[PBEsol on HSE06 geometries] diamond cubic Si, C_i–Sn_Si complex, charge +1, spin 1/2, about Cs symmetry, nucleus: C with 3 Si at 1.78 to 1.83 Å, part of the defect and with the most spin (remark: sensitive to the k-mesh): net unpaired spin inside the atomic Voronoi polyhedron = 0.184 electrons